Calculated properties

At the r²SCAN+rVV10 level, 1T-SnSe2 (space group No. 164) (ε_[0001] = -2.25%, uniaxial) shows a lowest optical phonon at the zone centre (negative if imaginary) of 126.0 cm⁻¹. According to PBE, a sheet of WSe2 (+2.4% in-plane biaxial strain) has a work function of 5.11 eV. According to PET-OMat-S (machine-learned potential), Rh4Nb2TaTi (space group No. 38) has a bulk modulus of 210 GPa. At the MACE-MPA-0 (machine-learned potential) level, ordered Hf0.25Zr0.75O2 (space group No. 71) shows a bulk modulus of 199 GPa.